First-principles data

amorphous Sb30Te47Se23 (at.%) | r2SCAN+rVV10 (remark: a learned potential made the glass) | material density 5.645 g/cm^3 | Young's modulus 20.2 GPa | ⟨CN⟩ 2.54 | average bond length d_avg 2.797 Å | formation energy -0.0410 eV atom⁻¹
amorphous Ge30Ga15Se55 | r2SCAN+rVV10 (remark: a learned potential made the glass) | material density 4.674 g/cm^3 | Young's modulus 28.6 GPa | ⟨CN⟩ 3.02 | average bond length d_avg 2.482 Å | formation energy -0.306 eV atom⁻¹
amorphous Hf40Ta35Si25 oxide | r2SCAN+rVV10 (remark: a learned potential made the glass) | material density 7.001 g/cm^3 | Young's modulus 103 GPa | average cation coordination 5.50 | average bond length d_avg 1.963 Å | formation energy -3.25 eV atom⁻¹
amorphous Si55Al28Ca17 oxide | r2SCAN+rVV10 (remark: a learned potential made the glass) | material density 2.609 g/cm^3 | Young's modulus 75.9 GPa | average cation coordination 4.41 | average bond length d_avg 1.853 Å | formation energy -3.11 eV atom⁻¹
amorphous (SiO2)0.706(Al2O3)0.141(TiO2)0.118(La2O3)0.035 | a learned potential | mass density ρm 2.613 g/cm^3 | total atomic number density 67.93 atoms/nm³ | mean coordination of the cations 4.254
amorphous As17Sb7Se29S47 (at.%) | r2SCAN+rVV10 (remark: a learned potential made the glass) | material density 3.502 g/cm^3 | Young's modulus 13.4 GPa | average bond length d_avg 2.324 Å | formation energy -0.00582 eV atom⁻¹
amorphous (GeO2)0.694(Bi2O3)0.176(TiO2)0.129 | r2SCAN+rVV10 (remark: a learned potential made the glass) | material density 5.611 g/cm^3 | Young's modulus 59.7 GPa | average cation coordination 4.84 | average bond length d_avg 1.993 Å | formation energy -1.82 eV atom⁻¹
amorphous Hf0.58Zr0.42O1.36N0.43 | r2SCAN+rVV10 (remark: a learned potential made the glass) | material density 8.062 g/cm^3 | Young's modulus 156 GPa | average cation coordination 6.19 | average bond length d_avg 2.134 Å | formation energy -3.19 eV atom⁻¹
amorphous (Al2O3)0.242(HfO2)0.323(SrO)0.236(SiO2)0.199 | r2SCAN+rVV10 (remark: a learned potential made the glass) | material density 5.099 g/cm^3 | Young's modulus 104 GPa | average cation coordination 5.32 | average bond length d_avg 2.076 Å | formation energy -3.37 eV atom⁻¹
amorphous (ZnO)0.7(SnO2)0.21(HfO2)0.09 | r2SCAN+rVV10 (remark: a learned potential made the glass) | material density 6.318 g/cm^3 | Young's modulus 102 GPa | average cation coordination 4.75 | average bond length d_avg 2.022 Å | formation energy -1.86 eV atom⁻¹
amorphous Si0.36Al0.33Sr0.31O0.73N0.53 | r2SCAN+rVV10 (remark: a learned potential made the glass) | material density 3.473 g/cm^3 | Young's modulus 106 GPa | average cation coordination 4.86 | average bond length d_avg 2.135 Å | formation energy -2.36 eV atom⁻¹
amorphous Zr81Y19 oxide | r2SCAN+rVV10 (remark: a learned potential made the glass) | material density 5.428 g/cm^3 | Young's modulus 132 GPa | average cation coordination 6.53 | average bond length d_avg 2.163 Å | formation energy -3.71 eV atom⁻¹